Simulation summary

GaN, mercury-on-gallium substitution (Hg_Ga), charge 0, spin 1/2, about Cs symmetry, nucleus: Ga with 4 N at 1.94 to 1.95 Å, 1.95 Å from the atom with the most spin
functional: HSE06
CQ(⁶⁹Ga): 13.7 MHz
EFG asymmetry parameter η: 0.09
atomic spin population (Voronoi partitioning): -0.003 electrons
site-projected net spin of s character (PAW sphere): -0.004 electrons
PAW-sphere p spin population of the atom: -0.008 electrons
integrated d spin density inside the atomic PAW sphere: 0.008 electrons